rhombohedral cadmium hafnate (R-3), with the lattice vectors of CaHfO3 by r²SCAN → average nearest-neighbor distance ⟨d_NN⟩ 2.095 Å, avg. NN distance at the Cd site (6 neighbors) 2.375 Å
tetragonal Ag4Rb3KSe4 (I4mm), [001]–[110] shear strain: +5.4% by HSE → average nearest-neighbor distance ⟨d_NN⟩ 2.999 Å, minimum first-shell distance around K 3.360 Å, maximum first-shell K–neighbour separation r_max 3.481 Å
4H-stannic sulfide, [0001]–[1-100] shear strain: +1.8% by HSE06+D3 → average nearest-neighbor distance ⟨d_NN⟩ 2.556 Å, minimum first-shell distance around Sn 2.555 Å, maximum first-shell Sn–neighbour separation r_max 2.559 Å
tetragonal InNaRb2F6 (I4/m), +3.6% (110) biaxial strain, out-of-plane dimension fixed by GGA-PBEsol → average nearest-neighbor distance ⟨d_NN⟩ 2.297 Å, minimum first-shell distance around In 2.085 Å, maximum first-shell In–neighbour separation r_max 2.102 Å